{"formula": "monoclinic zirconia", "case": "defect pair of an oxygen vacancy and substitutional titanium on the zirconium site (V(O)–Ti(Zr)), charge 0, spin 1, on the O site with 3 Zr at a mean 2.09 Å, about C1 symmetry, nucleus: Ti with 6 O at 2.04 to 2.28 Å, part of the defect and with the most spin", "xc": "HSE06", "remark": "transition-metal guests' couplings missed their lab check; the orbital term is left out, and may be large", "A_dip(⁴⁷Ti) (A∥ = A_iso + 2A_dip) [MHz]": 8.59}
{"formula": "ferroelectric orthorhombic hafnium oxide", "case": "defect pair of a hydrogen interstitial defect and substitutional titanium on the hafnium site (H(i)–Ti(Hf)), charge +2, spin 1/2, about C1 symmetry, nucleus: Ti with 7 O at 1.89 to 2.43 Å and 1 H at 2.33 Å, part of the defect, 2.07 Å from the atom with the most spin", "xc": "HSE06", "remark": "transition-metal guests' couplings missed their lab check; the electron may be partly the host's own; the orbital term is left out, and may be large", "A_dip(⁴⁷Ti) (A∥ = A_iso + 2A_dip) [MHz]": 0.24}
{"formula": "hafnon (hafnium silicate)", "case": "defect pair of substitutional titanium on the hafnium site and substitutional aluminum on the silicon site (Ti(Hf)–Al(Si)), charge +1, spin 1, about C1 symmetry, nucleus: Ti with 8 O at 1.94 to 2.35 Å, part of the defect, 4.49 Å from the atom with the most spin", "xc": "HSE06", "remark": "transition-metal guests' couplings missed their lab check; the orbital term is left out, and may be large", "A_dip(⁴⁷Ti) (A∥ = A_iso + 2A_dip) [MHz]": 0.12}
{"formula": "antiferrodistortive strontium titanate", "case": "substitutional tungsten on the titanium site (W(Ti)), charge +1, spin 1/2, about C1 symmetry, nucleus: Ti with 6 O at 1.89 to 2.00 Å, 3.92 Å from the atom with the most spin", "xc": "DD-PBE0 on HSE06 geometries", "remark": "hardly checked against measurements for such a metal; some of the distortion may be the host's own; the orbital term is left out, and may be large", "A_dip(⁴⁷Ti) (A∥ = A_iso + 2A_dip) [MHz]": 1.45}